First-principles data

compound; symmetry; system; method; remark; result; expt.
cooperite (PtS); -; -; vdW-DF2; -; "single-crystal elastic constant C44 25.24 GPa; Poisson's ratio (Voigt–Reuss–Hill average) 0.370; longitudinal sound speed in the polycrystalline material 4.023 km s⁻¹; shear sound speed (polycrystalline) 1.827 km s⁻¹; Debye temperature from elastic constants 222.4 K"; -
Al₁₆As₄PN₁₁; I4̄2m; -; HSEsol; doubtful; maximum atom-resolved spin moment 0.050 μB; -
ordered HgS₀.₅Se₀.₅; P3m1; (112̄0)-oriented surface, 8.5 Å slab; PBE+D3(BJ); -; calculated energy band gap 0.92 eV; -
ordered Ge₀.₅Si₂.₅N₄; I4̄; C_N (next to 1 Ge and 2 Si), 1 out of 16; PBEsol; -; "unit cell dimension a 6.526 Å; c lattice constant 6.571 Å; doped-site bond distance d_avg, averaged over the 3 nearest neighbours 1.835 Å; change in cell volume per atom 1.153 %"; -
Ga₃NAs₂; P3m1; (112̄0)-oriented surface, 3.7 Å slab; LDA; -; "average nearest-neighbour interatomic distance 2.110 Å; film thickness (nucleus to nucleus) 2.780 Å; shortest interatomic contact 1.853 Å"; -
CrSr₃N₃; P6₃/m; (0001)-oriented surface, 10.5 Å slab; PBEsol; doubtful; E_vac − E_VBM 2.58 eV; -
Al₂Ti; -; (010)-oriented slab, thickness of about 12 Å, with substitution of the outermost Al by Ir; r²SCAN; -; DOS within ~0.2 eV of E_F 0.681 states/eV per atom; -
WTaS₃Se; P3m1; -; r²SCAN+D3(BJ); -; "unit cell dimension a 3.277 Å; c lattice constant 24.87 Å"; -
GaBP₂; P3m1; Si_Ga, 1 out of 9; PBEsol; doubtful; "total magnetization of the cell 0.163 μB; maximum atom-resolved spin moment 0.003 μB"; -
Sn₂SiGe₃; P3m1; neutral Geᵢ, 24-atom supercell, elemental reference states; PBEsol; -; E_f 2.21 eV; -
CsSbO2; C2/c; (001) surface, 9.4 Å film; PBEsol; -; "average nearest-neighbour interatomic distance 2.204 Å; film thickness (nucleus to nucleus) 7.609 Å; shortest interatomic contact 1.899 Å"; -
Sc3InGa2N6; Cm; C substituting for N (next to 1 Ga and 5 Sc), 1 in 12; r²SCAN+rVV10; -; energy of substitution 4.12 eV; -
NbTiC₂; P4/mmm; -; PBEsol; -; "unit cell dimension a 3.101 Å; c lattice constant 4.367 Å; volumetric mass density 6.517 g/cm^3; average nearest-neighbour interatomic distance 2.184 Å; mean C–neighbor distance (6 nearest neighbors) 2.190 Å"; -
ordered LiMg₀.₅Zn₀.₅Ag₂; R3̄m; -; PBE; -; "DOS within ~0.2 eV of E_F 0.304 states/eV per atom; Voigt–Reuss–Hill shear modulus 17.91 GPa; Young's modulus E in the Hill approximation 48.79 GPa; single-crystal elastic constant C11 98.68 GPa; single-crystal elastic constant C12 45.88 GPa; single-crystal elastic constant C13 33.21 GPa"; -
Te₈S; C2; -; PBEsol; -; wavenumber of the lowest-lying optical phonon at the Brillouin zone centre (negative if imaginary) 30.62 cm-1; -
Hf₂CO; R3̄m; (101̄0)-oriented surface, 4.7 Å slab; SevenNet-0 (machine-learned potential); -; surface formation energy 1.82 J m⁻²; -
Sn₂CuAg₅; Pm; -; revTPSS; doubtful: it includes the strain energy of another functional's geometry; E_form -0.05 eV/atom; -
hP12-WB₂; P6₃/mmc; neutral Va_W, 48-atom simulation cell; PBEsol; -; DOS within ~0.4 eV of E_F 0.266 states/eV per atom; -
Al₆As₃SbP₂; Cm; -; PBE; -; calculated energy band gap 1.25 eV; -
Sb4Se3Te3; C2/m; sheet, 1 layer; PBE+D3; -; E_vac − E_VBM 4.91 eV; -
CoHfB; P6̄2m; -; r²SCAN; doubtful: the average over energy may be far from the value at the Fermi level itself, and can even change the other way; DOS within ~0.4 eV of E_F 0.376 states/eV per atom; -
GeIn₂Te₄; -; neutral Va_Ge in a sheet, 28-atom supercell, elemental reference states; PBEsol; -; E_f 0.98 eV; -
ordered ZnS₀.₄Se₀.₄Te₀.₂; R3m; (112̄0)-oriented surface, 6.0 Å slab; PBEsol; -; electron affinity χ 3.58 eV; -
MoW₂S₃Se₃; Cm; -; PBE+D3(BJ); -; "unit cell dimension a 15.57 Å; unit cell dimension b 3.218 Å; c lattice constant 7.288 Å; volumetric mass density 7.865 g/cm^3; average nearest-neighbour interatomic distance 2.444 Å; conventional-cell β 112.9 deg"; -
ordered Ga₀.₅Al₀.₅P₀.₅Sb₀.₅; P3m1; neutral Sb_P, 36-atom simulation cell; PBEsol; -; "avg. 1NN radial relaxation around the defect (+ outward, − inward) 0.202 Å; maximum host-atom displacement Δr_max 0.239 Å"; -
CuRbO; I4/mmm; N_O, doped with 25% nitrogen; RPBE; -; "total magnetization of the cell 1 μB; maximum atom-resolved spin moment 0.181 μB"; -
MgTe; -; (110) film, about 12 Å thick; PBEsol; -; electron affinity χ 4.22 eV; -
GeS₂; P4₂/nmc; -; r²SCAN+D3(BJ)-ATM; -; "average high-frequency dielectric constant 5.534; directionally averaged long-wavelength refractive index 2.352"; GeS2 (amorphous): refractive index = 2.1635 (at 532 nm)
ThRhAl; P31m; Co substituting for Rh (next to 6 Al and 3 Th), 1 in 9; PBEsol; -; DOS within ~0.4 eV of E_F 0.658 states/eV per atom; -
ordered Sr₀.₅Ca₀.₅ZrAl₄; R3m; -; PBEsol; -; DOS within ~0.4 eV of E_F 0.478 states/eV per atom; -
AlSb; P3m1; Sn_Al, 1 out of 18; LDA; doubtful: it includes the strain energy of another functional's geometry; energy of substitution 1.15 eV; -
AuGa₂InSb₄; Pm; -; PET-MAD-S 1.6 (machine-learned potential); -; volume per atom 30.3 A^3/atom; -